DFT results

Calculations on Cr replacing Ga (CrGa) in IGZO (R3m) (ordered model, q = +1, spin moment 2 μB, without phonon-carrier scattering, n_def = 1×10²⁰ cm⁻³) with PBEsol (partly with r²SCAN force constants) + T-matrix and Boltzmann transport (remark: the same calculation in r2SCAN missed its lab check on dopants that give free carriers; leaves out scattering by the defect's spin or reorientation; the real, disordered material conducts heat much less well) yield a mean phonon-defect scattering rate from the mass change alone (0.5 THz) of 0.00040 ns⁻¹, a mean phonon-defect scattering rate from the mass change alone (1 THz) of 0.0061 ns⁻¹, a mean phonon-defect scattering rate from the mass change alone (1.5 THz) of 0.032 ns⁻¹, a mean phonon-defect scattering rate from the mass change alone (2 THz) of 0.094 ns⁻¹, a mean phonon-defect scattering rate from the mass change alone (3 THz) of 0.22 ns⁻¹ and a mean phonon-defect scattering rate from the mass change alone (4 THz) of 1.3 ns⁻¹.

With r²SCAN on HSE06 geometries, we obtain for interstitial Re in diamond cubic Si (Fd-3m) (charge 0, spin 1/2, about D2 symmetry, nucleus: Si with 4 Si at 2.36 Å, 6.08 Å from the atom with the most spin, mean of 8 alike) (remark: sensitive to the k-mesh; the isotropic part lacks core polarization) an isotropic ²⁹Si hyperfine coupling a of -7.43 MHz and an axial ²⁹Si hyperfine coupling b (A∥ = a + 2b) of -0.46 MHz.

Calculations on polar o-Hf₀.₅Zr₀.₅O₂ with 6.25% of the cations replaced by Ce ((001)-oriented film, ε = -2% (biaxial), one Hf₁₅Zr₁₅Ce₂O₆₄ special quasirandom structure, monodomain, x1 along the long cell axis, x3 along P referenced to fluorite) with PBEsol (remark: not checked against measurements) yield a piezoelectric constant e33 of -0.91 C/m², a piezoelectric constant e31 of -0.78 C/m², a piezoelectric constant e32 of -1.62 C/m², a piezoelectric constant e15 of 0.01 C/m² and a piezoelectric constant e24 of 0.87 C/m².

Calculations on an isolated neutral Al–In atom pair (putative electronic ground state) with scalar-relativistic r²SCAN yield a highest occupied orbital energy (0.5 Å apart) of -6.05 eV, a highest occupied orbital energy (0.6 Å apart) of -6.02 eV, a highest occupied orbital energy (0.7 Å apart) of -6.45 eV, a highest occupied orbital energy (0.8 Å apart) of -6.52 eV, a highest occupied orbital energy (0.9 Å apart) of -5.56 eV and a highest occupied orbital energy (1 Å apart) of -5.30 eV.